| formula | space group | functional | convex hull distance ΔE_hull [meV atom⁻¹] | E_coh per atom [eV/atom] | density ρ [g/cm³] |
|---|---|---|---|---|---|
| C16H15ClN2OS | P-1 | r2SCAN+rVV10 | 199 | 4.98 | 1.44 |